formula; symmetry; case; theory; result
Sb2SeTe2; P1; -; HSE06@PBE; theoretical E_gap (HOMO-LUMO) 0.177 eV
LiOH; P4/nmm; sheet, 1 layer; r2SCAN+D3(BJ); formation energy from the elements -1.62 eV atom⁻¹
orthorhombic TiNiSi(010) slab; Pnma; t_film = 5.4 Å; DFT-LDA; DOS within ~0.2 eV of E_F 1.317 states/eV per atom
HfSiSe; P4/nmm; -; DFT (PBEsol); formation energy from the elements -1.09 eV atom⁻¹